At the r2SCAN level, Tl2Ti2O7 in P21 shows a net magnetic moment μ of 0.00 μB per atom.